First-principles data

tetragonal SnBeSb<sub>2</sub> in No. 122 | r²SCAN+rVV10 | net moment 0.00 μB/atom
harmunite (calcium ferrite) | r2SCAN | elongation of the equilibrium shape 1 | flatness of the equilibrium shape 1.27 | mean surface energy of the equilibrium shape 1.149 J/m² | formation energy of a 5 nm particle -2.043 eV per atom | sphericity of the equilibrium shape 0.93
MgCdS2 in P-4m2 | HSE06 | energy of formation -1.17 eV/atom
cubic Sr<sub>3</sub>B<sub>2</sub>N<sub>4</sub> in No. 221 | HSE06 | calculated band gap 3.07 eV
spinel magnesium ferrite, Va<sub>O</sub><sup>×</sup> center | r²SCAN+U | change of the net moment by a vacancy 2 μB
Li2Fe2W3O12 in Pbcn, (100) surface | r2SCAN | adsorption energy of CO by the try's functional -0.46 eV
chalcopyrite silver aluminum selenide in No. 122 | G0W0 from r²SCAN (with r²SCAN's spin-orbit coupling added) | calculated least direct gap by G0W0 with spin-orbit coupling 2.60 eV | calculated excess of the least direct gap over the band gap by G0W0 with spin-orbit coupling 0.00 eV
trigonal MgAs<sub>2</sub>O<sub>6</sub> in No. 162, no spin | r²SCAN+U | density 5.00 g/cm³
KMgSb in P4/nmm | r²SCAN+rVV10 | net moment 0.00 μB/atom
Sb3Te2Se2 in C2/m | r²SCAN+rVV10 | volume 30.5 Å³/atom
monoclinic Sn<sub>3</sub>Sr<sub>2</sub>BaO<sub>9</sub> in No. 5 | r2SCAN | density 6.63 g/cm³ | energy above competing phases 12 meV/atom | cohesive energy 5.17 eV/atom
Y4Ti3SnO14 in R-3m, neutral O vacancy | r2SCAN | change of the net moment by a vacancy 0.00 μB
CoRu6Ga in P4/mmm | r2SCAN | energy of formation 0.12 eV/atom
monoclinic Rh<sub>3</sub>Ru<sub>2</sub> in No. 12 | r2SCAN | density 12.45 g/cm³ | energy above competing phases 44 meV/atom | cohesive energy 5.75 eV/atom | states at Fermi level 1.08 per eV per atom
rock-salt magnesium sulfide | r²SCAN+U, scaled to measurement | energy of Mn²⁺'s emission from r2SCAN+U 1.83 eV
triclinic MoDyO<sub>4</sub>Br in No. 2 | HSE06 | density 5.33 g/cm³ | energy above competing phases -8 meV/atom